Simulation summary

Crystal, Space group, System, Method, Remark, Distance between the Co-Si neighbours that the load stretches most (at 31.5% shear strain) [Å], Distance between the Co-Si neighbours that the load stretches most (at 35% shear strain) [Å], Distance between the Co-Si neighbours that the load stretches most (at 38.5% shear strain) [Å], Distance between the Co-Si neighbours that the load stretches most (at 40.2% shear strain) [Å], Distance between the Co-Si neighbours that the load stretches most (at 42% shear strain) [Å]
cobalt disilicide, Fm-3m, "fluorite-type structure, in shear on (001) along [110], other stresses relaxed", r2SCAN, the structure may change to another form before the highest stress; past the first instability in r2SCAN, 2.548, 2.597, 2.663, 2.696, 3.063